First-principles data

With DFT-PBE, we obtain for the (111) face of Pd2ScNa [Fm-3m, No. 225] a surface energy of 0.8 J/m².

With DFT-PBE, we obtain for the (0001) face of Sn2Au3BaCs2 [R-3m, No. 166] (another cut) a surface energy of 0.4 J/m².

Calculations on the (100) face of ZnNi3C [Pm-3m, No. 221] (no spin) with r²SCAN+rVV10 yield a surface energy of 1.9 J/m².

With DFT (r2SCAN), we obtain for the (10-10) face of Rh3ScB2 [P6/mmm, No. 191] a surface energy of 2.0 J/m².

Calculations on the (111) face of In2PtLi [Fm-3m, No. 225] with DFT (r2SCAN) yield a surface energy of 0.8 J/m².

With r²SCAN+rVV10, we obtain for the (10-10) surface of Ti6Sn5 [P63/mmc] a surface energy of 1.7 J/m².

Calculations on the (112) face of AlTh2 [I4/mcm, No. 140] with DFT-PBE yield a surface energy of 1.2 J/m².

Calculations on the (111) face of C15 Laves phase Rh2Ce with DFT-PBE yield a surface energy of 1.7 J/m².

Calculations on the (001) face of Sn3CuRu2Nb3 [Cc, No. 9] with DFT (r2SCAN) (remark: may be polar) yield a surface energy of 1.9 J/m².

Calculations on the (100) face of WOSe2 [P4/mbm, No. 127] with r²SCAN+rVV10 yield a surface energy of 0.8 J/m².

Calculations on the (100) face of TiZrAs [P4/nmm, No. 129] with DFT-PBE yield a surface energy of 1.8 J/m².

Calculations on the (0001) face of lanthanum sulfide chloride [R-3m, No. 166] with r²SCAN+rVV10 yield a surface energy of 0.3 J/m².

With DFT (r2SCAN), we obtain for the (0001) face of CuBa [R-3m, No. 166] a surface energy of 0.2 J/m².

With r²SCAN+D4, we obtain for the (001) face of thorium nitride iodide [P4/nmm, No. 129] a surface energy of 0.1 J/m².

Calculations on the (01-12) face of 2H-lead iodide with r²SCAN+rVV10 yield a surface energy of 0.2 J/m².

With DFT (r2SCAN), we obtain for the (013) face of VTh2N3 [Immm, No. 71] a surface energy of 1.6 J/m².

With DFT (r2SCAN), we obtain for the (01-12) face of magnesium sulfate [R-3c, No. 167] a surface energy of 0.4 J/m².

With r²SCAN+rVV10, we obtain for the (001) face of CsSi3P3 [P2/m, No. 10] a surface energy of 0.3 J/m².

Calculations on the (110) face of Ga2PtIrBa2 [P21, No. 4] with r²SCAN+rVV10 yield a surface energy of 0.8 J/m².

Calculations on the (111) face of Bi2Ca [Cmcm, No. 63] with DFT-PBE yield a surface energy of 0.5 J/m².

With rev-vdW-DF2, we obtain for the (01-12) surface of K2HfI6 [P-3] a surface energy of 0.1 J/m².

With DFT (r2SCAN), we obtain for the (100) face of CsCl-type ruthenium monosilicide a surface energy of 1.9 J/m².

With r²SCAN+rVV10, we obtain for the (100) face of half-Heusler yttrium palladium bismuthide (another cut) a surface energy of 1.3 J/m².

With DFT (r2SCAN), we obtain for the (11-20) surface of RaPdZn [P-6m2] a surface energy of 0.6 J/m².